{"compound": "monoclinic SrMgCdInSn", "space_group": "C2", "method": "LDA", "remark": "doubtful: it includes the strain energy of another functional's geometry", "energy of mixing from SrMg2InSn and SrCd2InSn in the I4mm structure [meV/atom]": -15.70}